Computed values

Sr5AgO6 (C2/m), (010) surface, 5.3 Å film; r²SCAN; γ$_{surf}$: 1.40 J m⁻²
CoPtNi2 (I-4m2), (100) surface, 9.0 Å film; PBEsol; γ$_{surf}$: 2.62 J m⁻²